[PET-MAD-S 1.6 (machine-learned potential)] Ti4GaAlN2 (P-6m2): bulk modulus B0 = 140 GPa
[PBEsol0] CdAlAsO (Pca2_1): bulk modulus B0 = 84 GPa
[DFT (PBEsol)] HfZr2Au (P4/mmm): bulk modulus B0 = 125 GPa
[MACE-MPA-0 (machine-learned potential)] CsK2Tl3I6 (Cm): bulk modulus B0 = 11 GPa